Simulation summary

r²SCAN + SOC run on SmRh3C in Pm-3m, no. 221 (remark: The undoped crystal's own electrons and holes change the coefficient by 10 μV/K or more up to 10²⁰ per cm³ at 300 K, up to 10²¹ at 600 K and up to 10²¹ at 900 K, and the second set's often at heavier doping and lower temperature too. Those values, of which some even have their sign reversed, hang on the overlap, and on giving electrons and holes the same relaxation time. r2SCAN can close a real gap. In the DFT code and without spin-orbit coupling, HSE06 gives these bands no gap) finished: σ/τ at zero doping and T = 300 K = 120 ×10¹⁸ per Ω m s, σ/τ at zero doping and T = 600 K = 120 ×10¹⁸ per Ω m s, σ/τ at zero doping and T = 900 K = 130 ×10¹⁸ per Ω m s
HSE06 + SOC run on InTe in R-3m, no. 166 finished: σaa/τ at zero doping and T = 600 K = 0.0010 ×10¹⁸ per Ω m s, σaa/τ at zero doping and T = 900 K = 0.028 ×10¹⁸ per Ω m s, undoped conductivity σ along lattice vector c divided by scattering time τ at 600 K = 0.0027 ×10¹⁸ per Ω m s, undoped conductivity σ along lattice vector c divided by scattering time τ at 900 K = 0.068 ×10¹⁸ per Ω m s
r²SCAN + SOC run on BaMg2Pb2 in P4/nmm, no. 129 (remark: The undoped crystal's own electrons and holes change the coefficient by 10 μV/K or more up to 10²¹ per cm³ at 300 K, up to 10²¹ at 600 K and up to 10²¹ at 900 K, and the second set's often at heavier doping and lower temperature too. Those values, of which some even have their sign reversed, hang on the overlap, and on giving electrons and holes the same relaxation time. r2SCAN can close a real gap. HSE06 gives these bands no gap) finished: σaa/τ at zero doping and T = 300 K = 360 ×10¹⁸ per Ω m s, σaa/τ at zero doping and T = 600 K = 340 ×10¹⁸ per Ω m s, σaa/τ at zero doping and T = 900 K = 330 ×10¹⁸ per Ω m s, undoped conductivity σ along lattice vector c divided by scattering time τ at 300 K = 9.6 ×10¹⁸ per Ω m s, undoped conductivity σ along lattice vector c divided by scattering time τ at 600 K = 10 ×10¹⁸ per Ω m s, undoped conductivity σ along lattice vector c divided by scattering time τ at 900 K = 11 ×10¹⁸ per Ω m s
r²SCAN + SOC run on YbZn2Sb2 in P-3m1 (remark: The undoped crystal's own electrons and holes change the coefficient by 10 μV/K or more up to 10²¹ per cm³ at 300 K, up to 10²¹ at 600 K and up to 10²¹ at 900 K, and the second set's often at heavier doping and lower temperature too. Those values, of which some even have their sign reversed, hang on the overlap, and on giving electrons and holes the same relaxation time. r2SCAN can close a real gap) finished: σaa/τ at zero doping and T = 300 K = 93 ×10¹⁸ per Ω m s, σaa/τ at zero doping and T = 600 K = 140 ×10¹⁸ per Ω m s, σaa/τ at zero doping and T = 900 K = 190 ×10¹⁸ per Ω m s, undoped conductivity σ along lattice vector c divided by scattering time τ at 300 K = 25 ×10¹⁸ per Ω m s, undoped conductivity σ along lattice vector c divided by scattering time τ at 600 K = 33 ×10¹⁸ per Ω m s, undoped conductivity σ along lattice vector c divided by scattering time τ at 900 K = 40 ×10¹⁸ per Ω m s